First-principles data

FeIr4Rh3 in C2/m; r²SCAN; average volume per atom 13.9 A^3/atom
La2YPt2 in P4/mbm, neutral Y-on-Pt antisite, 30-site supercell; HSE06; D(E) averaged from about 0.4 eV below to about 0.4 eV above E_F 0.810 states/eV per atom
NiAl2 in I4/mmm; PBEsol; D(E) averaged from about 0.4 eV below to about 0.4 eV above E_F 0.389 states/eV per atom
Pt8CuAg in P4/m; MACE-MPA-0 (machine-learned potential); Voigt–Reuss–Hill shear modulus 58.64 GPa; polycrystalline Young's modulus (Hill) 161.2 GPa; max. Γ phonon freq. (computed cell) 173.6 cm^-1; Pt4Cu–Pt4Ag mixing energy (I4/m endmembers as reference) -0.114 meV/atom; ν_VRH 0.374; aggregate compressional wave velocity V_P 3.953 km/s